formula & space group & functional & result \\
\hline
Sr2CdP2 & Cmc21 & r2SCAN+rVV10 & number of 4d electrons per cadmium atom in filled states 10; cadmium 4d band centre (filled states only, valence band top at zero) -8.59 eV; number of 3p electrons per phosphorus atom in filled states 4.8; phosphorus 3p band centre (filled states only, valence band top at zero) -1.58 eV \\
Ni₂Rh₂AsP & P4mm & r2SCAN & number of 4p electrons per arsenic atom in filled states 3.6; centroid of the occupied As 4p PDOS (E_F = 0) -5.64 eV; number of 3p electrons per phosphorus atom in filled states 3.5; centroid of the occupied P 3p PDOS (E_F = 0) -5.98 eV \\